Computed values

BaYAgS3 (space group Cmcm), negative charge carriers (e⁻) by HSE06 + SOC -> Seebeck coefficient S at T = 900 K and doping concentration 1e+18 cm⁻³ -598 uV/K, Seebeck coefficient S at T = 900 K and doping concentration 1e+19 cm⁻³ -401 uV/K, Seebeck coefficient S at T = 900 K and doping concentration 1e+20 cm⁻³ -212 uV/K, Seebeck coefficient S at T = 900 K and doping concentration 1e+21 cm⁻³ -70 uV/K
K2Pb2O3 (space group I213), hole carriers by r2SCAN + SOC -> highest power factor normalised by the relaxation time at room temperature 2.2 ×10¹⁰ W/(m K² s), highest power factor normalised by the relaxation time at 600 K 5.9 ×10¹⁰ W/(m K² s), highest power factor normalised by the relaxation time at 900 K 11 ×10¹⁰ W/(m K² s)
Sr2MgBiSb (space group Cmc21) by r2SCAN+rVV10 and r2SCAN (remark: signs depend on the cell's orientation) -> piezoelectric charge coefficient d15 -1.2 pC/N, piezoelectric charge coefficient d24 -10.4 pC/N, piezoelectric charge coefficient d31 -5.3 pC/N, piezoelectric charge coefficient d32 -20.7 pC/N, piezoelectric charge coefficient d33 40.8 pC/N
PtSnTe (space group P213) by r²SCAN -> max. longitudinal piezo coefficient e 0.10 C/m2, maximum d33 over all directions 1.0 pC/N, largest shear piezoelectric strain coefficient 1.7 pC/N, hydrostatic charge coefficient dh (absolute value) 0.0 pC/N, largest longitudinal open-circuit electric field per unit uniaxial stress 3.0 mV m/N, maximum k_t² 0.0 %